1. gamma-Ca2SiO4 (space group Pnma), interstitial Si: HSE06 hybrid DFT (remark: further charges may be stable) (4+/2+) thermodynamic transition level above the valence band edge 2.94 eV, (4+/2+) thermodynamic transition level below the conduction band edge 3.00 eV, (2+/+) thermodynamic transition level above the valence band edge 3.55 eV, (2+/+) thermodynamic transition level below the conduction band edge 2.40 eV, (+/0) thermodynamic transition level above the valence band edge 4.76 eV, (+/0) thermodynamic transition level below the conduction band edge 1.19 eV
2. ZnTiB2O6 (space group P21/c, #14), Si at the B position (Si(B)): DD-RSH-CAM (remark: further charges may be stable) (+/0) thermodynamic transition level above the valence band edge 3.91 eV, (+/0) thermodynamic transition level below the conduction band edge 2.05 eV
3. luzonite (Cu3AsS4), As vacancy (V(As)), growth conditions most conducive to defect formation: r²SCAN with HSE06 band edges (remark: further charges may be stable) E_form at the VBM (q = +1) 1.12 eV, E_form at the VBM (q = -1) 2.22 eV, E_form at the VBM (q = -2) 3.16 eV, E_form at the VBM (q = -3) 4.50 eV
4. LaVGe3 (space group P63/mmc), (0001) surface, ending in half a plane of V over LaGe3: r2SCAN meta-GGA E_vac − E_F 3.60 eV
5. YSeO4F (space group C2/m, #12), neutral O vacancy (V(O)), 4i, frac. coords. 0.24 0 0.48, μ_O at the O-rich limit: r2SCAN meta-GGA formation energy without structural relaxation 1.36 eV, ΔM_tot 0.0 μ_B
6. β-vanadium pentoxide, F at the O position (F(O)), 2e (0.68, 0.25, 0.0), μ_i from equilibrium with the host's decomposition phases: r²SCAN+rVV10 with HSE06 band edges (remark: further charges may be stable) E_form at the VBM (q = +1) -1.94 eV
7. Ba3V0.5P1.5O8 (space group R-3m, #166), chemically disordered alloy: r2SCAN meta-GGA heat of formation -3.15 eV/atom
8. cubic K3Sb (space group Fm-3m), (100) surface, ending in half a plane of K over KSb, from the bulk band edges: r²SCAN+rVV10 E_vac − E_CBM 0.62 eV; vs expt.: K3Sb (cubic, Fm-3m): electron affinity 0.9 eV (p-type photocathode)
9. Hg2CdS3 (space group Cmc21), (110) surface, ending in HgCdS2 over Hg2S2: r²SCAN+rVV10 surface energy σ 0.42 J m⁻²
10. FeB-type hafnium monosilicide (space group Pnma, #62), As at infinite dilution: r2SCAN meta-GGA (remark: it replaces Si; with a chemical potential of -0.93 eV for the replaced atom) dissolution energy from the elemental solute -0.48 eV
11. PdS2O6F2 (palladium(II) fluorosulfate) (space group P-3, #147): r²SCAN+rVV10 exfoliation energy 12.1 meV/Å^2, E_exfoliation 24 meV atom⁻¹, IE (monolayer) 7.30 eV, single-layer electron affinity 5.36 eV
12. TaTi4C4 (101) (space group I4/m, #87), Ti-terminated, with C and Ti beneath: r2SCAN meta-GGA direction-averaged surface stress (tensile positive) 0.9 N/m
13. monoclinic hafnium oxide (space group P21/c, #14), pair made of N at the O position and the O vacancy (N(O)–V(O)): HSE06 hybrid DFT binding energy E_b (positive if bound) for Fermi level in the middle of the gap 0.95 eV, binding energy E_b (positive if bound) for Fermi level at the conduction band minimum -0.17 eV, binding energy E_b (positive if bound) for neutral defects 2.98 eV
14. SnZr3O8 (001) (space group I-42m, #121), terminated by 2 O, with ZrSn beneath, from the bulk band edges: HSE06 hybrid DFT ionization energy 8.54 eV
15. Ge (germanium) (space group Fd-3m, #227), Cr(i) diffusion, diamond-cubic, +1 charge state, unpaired electrons: 5: HSE06 hybrid DFT three-dimensional migration energy 0.46 eV
16. Sr6PtC2N7 (010) (space group P21212, #18), N-terminated, with C, N and Sr beneath, from the bulk band edges: r2SCAN meta-GGA ionization energy 3.06 eV